* Al2SeSCl2 [Pm, monoclinic], -1.2% uniaxial strain along [010]: MN12-SX theoretical Eg 4.8 eV
* RuPt2AgAl4 [Pmmm]: HSE06 theoretical Eg 0.0 eV
* TaCr2AlC2 [P63/mmc, hexagonal]: PET-OMat-S (machine-learned potential) lowest optical-branch frequency at the BZ center (negative for an imaginary mode) 48.02 cm^-1
* Cd4OS3 [Pmn21, orthorhombic], -3% uniaxial strain along [100]: HSE06 cell length a 7.820 Å, unit-cell parameter b 7.077 Å, c lattice constant 6.578 Å, mass density 5.126 g cm⁻³, average nearest-neighbor distance 2.335 Å, minimum first-shell distance around O 2.211 Å
* C14H8Te2 [P21/c, monoclinic]: PBEsol+D3(BJ) orientationally averaged effective hole mass (harmonic average) 1.986 m_e
* lead(II) metavanadate [P-31m, trigonal]: r2SCAN (remark: doubtful) effective mass of electrons 2.02 m_e
* MnAlSi [P4/nmm]: PBEsol D(E) averaged from about 0.2 eV below to about 0.2 eV above EF 0.532 states/eV per atom, DOS spin polarization near EF -56.57 %, isotropic shear modulus μ (Hill approximation) 70.50 GPa, E_Hill 183.1 GPa, second-order elastic constant C11 221.0 GPa, second-order elastic constant C12 123.5 GPa
* BaAg2SiS3Se [Cmm2, orthorhombic]: vdW-DF-C09 effective mass of electrons 0.20 m_e
* CrBi4Te7 [C2/m, monoclinic], +0.8% biaxial strain in the (010) plane: PBEsol longest Te–neighbour distance in the first coordination sphere 3.345 Å, ε⊥ (normal to the (010) plane) -0.639 %
* SmAsO4 [I41/a], -0.8% biaxial strain in the (001) plane: HSE12 magnetization M 0.8 μB/atom
* Ir3Se4 [R-3m, rhombohedral]: r2SCAN+rVV10 atomic volume 20 A^3/atom
* Zr3GeN [Cmcm, orthorhombic]: vdW-DF2 theoretical Eg 0.0 eV
* RuAl3 [P63/mmc, hexagonal], -1% biaxial strain in the (11-20) plane: MACE-MPA-0 (machine-learned potential) atomic volume 15 A^3/atom
* ZrSn4S7Se3 [P3m1, trigonal]: r2SCAN0 theoretical Eg 2.2 eV
* Hf3ZrC2 [Pm, monoclinic]: r2SCAN formation energy per atom -0.8 eV/atom
* Mn3Co4Pt3 [P3m1]: PBEsol (remark: doubtful: the run may have ended in a false, metastable or unconverged electronic or spin state) atomic volume 12 A^3/atom